Simulation summary

Task: estimate the PBEsol result for Au_i migration in O4SiZr (I41/amd, tetragonal) (path: the lowest for long-range travel along one line, charge +1) (remark: not checked against measurements).
Answer: lowest eigenvalue of the saddle-point elastic dipole tensor relative to the orientation-averaged ground state (positive for lattice expansion) -2.6 eV, ΔP2 (ΔP1 ≤ ΔP2 ≤ ΔP3), principal values of the saddle-point elastic dipole minus the orientation-averaged ground-state dipole, positive = expansive -1.4 eV and ΔP_max, largest principal elastic dipole of the transition state after subtracting the orientation-averaged ground-state dipole (positive for dilatation of the crystal) 2.3 eV

Q: What does PBEsol give for Br_i migration in rutile GeO2 (P42/mnm, tetragonal) (path: the lowest for long-range travel along one line, charge +1) (remark: not checked against measurements)?
A: The lowest eigenvalue of the saddle-point elastic dipole tensor relative to the orientation-averaged ground state (positive for lattice expansion) is -12.1 eV, the ΔP2 (ΔP1 ≤ ΔP2 ≤ ΔP3), principal values of the saddle-point elastic dipole minus the orientation-averaged ground-state dipole, positive = expansive is -1.2 eV and the ΔP_max, largest principal elastic dipole of the transition state after subtracting the orientation-averaged ground-state dipole (positive for dilatation of the crystal) is 8.5 eV.

Q: What does HSE06 give for vacancy-mediated Zr diffusion on the Sc sublattice in cubic O3Sc2 (path: the lowest for long-range travel, charge -2) (remark: a rival form or path lies close; not checked against measurements)?
A: The lowest eigenvalue of the saddle-point elastic dipole tensor relative to the orientation-averaged ground state (positive for lattice expansion) is -16.8 eV, the ΔP2 (ΔP1 ≤ ΔP2 ≤ ΔP3), principal values of the saddle-point elastic dipole minus the orientation-averaged ground-state dipole, positive = expansive is 0.0 eV and the ΔP_max, largest principal elastic dipole of the transition state after subtracting the orientation-averaged ground-state dipole (positive for dilatation of the crystal) is 5.0 eV.

Q: What does DD-r2SCAN give for O_i migration in Ge (path: the lowest for long-range travel, charge 0) (remark: the same calculation in r2SCAN missed its lab check)?
A: The lowest eigenvalue of the saddle-point elastic dipole tensor relative to the orientation-averaged ground state (positive for lattice expansion) is -9.5 eV, the ΔP2 (ΔP1 ≤ ΔP2 ≤ ΔP3), principal values of the saddle-point elastic dipole minus the orientation-averaged ground-state dipole, positive = expansive is 0.5 eV and the ΔP_max, largest principal elastic dipole of the transition state after subtracting the orientation-averaged ground-state dipole (positive for dilatation of the crystal) is 5.8 eV.

Task: estimate the PBEsol result for Pt migration by the interstitial mechanism in cubic Y2O3 (Ia-3) (path: the lowest for long-range travel, charge 0) (remark: not checked against measurements).
Answer: lowest eigenvalue of the saddle-point elastic dipole tensor relative to the orientation-averaged ground state (positive for lattice expansion) -17.5 eV, ΔP2 (ΔP1 ≤ ΔP2 ≤ ΔP3), principal values of the saddle-point elastic dipole minus the orientation-averaged ground-state dipole, positive = expansive -7.2 eV and ΔP_max, largest principal elastic dipole of the transition state after subtracting the orientation-averaged ground-state dipole (positive for dilatation of the crystal) 2.2 eV

Task: estimate the r2SCAN result for Sn_i migration in MgO (path: the lowest for long-range travel, charge +2) (remark: not checked against measurements).
Answer: lowest eigenvalue of the saddle-point elastic dipole tensor relative to the orientation-averaged ground state (positive for lattice expansion) -7.1 eV, ΔP2 (ΔP1 ≤ ΔP2 ≤ ΔP3), principal values of the saddle-point elastic dipole minus the orientation-averaged ground-state dipole, positive = expansive 4.9 eV and ΔP_max, largest principal elastic dipole of the transition state after subtracting the orientation-averaged ground-state dipole (positive for dilatation of the crystal) 17.7 eV

Q: What does PBEsol give for Cd migration by the vacancy mechanism in wurtzite ZnO (P63mc) (path: the lowest for long-range travel, on Zn's site, paired with a vacancy of Zn, charge -2) (remark: a rival form or path lies close; not checked against measurements)?
A: The lowest eigenvalue of the saddle-point elastic dipole tensor relative to the orientation-averaged ground state (positive for lattice expansion) is -4.1 eV, the ΔP2 (ΔP1 ≤ ΔP2 ≤ ΔP3), principal values of the saddle-point elastic dipole minus the orientation-averaged ground-state dipole, positive = expansive is 0.4 eV and the ΔP_max, largest principal elastic dipole of the transition state after subtracting the orientation-averaged ground-state dipole (positive for dilatation of the crystal) is 2.9 eV.

Task: estimate the HSE06 result for He_i migration in AsGa (path: the lowest for long-range travel, charge 0) (remark: the same calculation in r2SCAN missed its lab check).
Answer: lowest eigenvalue of the saddle-point elastic dipole tensor relative to the orientation-averaged ground state (positive for lattice expansion) -1.9 eV, ΔP2 (ΔP1 ≤ ΔP2 ≤ ΔP3), principal values of the saddle-point elastic dipole minus the orientation-averaged ground-state dipole, positive = expansive 2.9 eV and ΔP_max, largest principal elastic dipole of the transition state after subtracting the orientation-averaged ground-state dipole (positive for dilatation of the crystal) 2.9 eV

Task: estimate the RPBE result for vacancy-mediated Zn diffusion on the Ta sublattice in α-Ta (path: the lowest for long-range travel) (remark: a rival form or path lies close; the same calculation in PBEsol missed its lab check).
Answer: lowest eigenvalue of the saddle-point elastic dipole tensor relative to the orientation-averaged ground state (positive for lattice expansion) -2.5 eV, ΔP2 (ΔP1 ≤ ΔP2 ≤ ΔP3), principal values of the saddle-point elastic dipole minus the orientation-averaged ground-state dipole, positive = expansive 2.0 eV and ΔP_max, largest principal elastic dipole of the transition state after subtracting the orientation-averaged ground-state dipole (positive for dilatation of the crystal) 2.5 eV